{"compound": "Na4SiO4", "space_group": "P-1", "system": "element: Na", "method": "DFT (r2SCAN)", "E_b of the most loosely bound Na atom [eV]": 3.84, "deinsertion voltage for the most easily removed sodium atom [V]": 3.84, "decrease in cell volume on removing the least strongly bound Na atom [Å³]": -6.7, "net magnetic moment of the cell with one Na atom removed relative to the pristine cell [μ_B]": 1}